Computed values

Compound  Functional  Remark  Isochoric specific heat capacity from harmonic phonons at 500 K [J/(g K)]  Isochoric specific heat capacity from harmonic phonons at 600 K [J/(g K)]
Ge0.17Sb0.39Te0.44 glass  r2SCAN+rVV10  a learned potential made the glass  0.213  0.214
amorphous Ge10Te90 oxide  r2SCAN+rVV10  a learned potential made the glass  0.437  0.451